compound & symmetry & functional & E$_{f}$ [eV atom⁻¹] \\
\hline
Mg$_{2}$Pd$_{5}$Ag & #139 & r2SCAN meta-GGA & -0.44 \\
Co2IrPt3 & Cmmm & r2SCAN meta-GGA & -0.04 \\
CrRu$_{3}$Si$_{2}$ & #123 & r2SCAN meta-GGA & -0.47 \\
VFeRuAl & F-43m & r2SCAN meta-GGA & -0.47 \\
Nb2V3Mo6 & C2/m & r2SCAN meta-GGA & -0.07 \\
TbCo5P3 (terbium cobalt phosphide) & Pnma & r2SCAN meta-GGA & -0.78 \\
Pd$_{8}$Sn$_{2}$Bi & #12 & r2SCAN meta-GGA & -0.39 \\
BaCaAs2 & P-62m & r2SCAN+rVV10 & -1.26 \\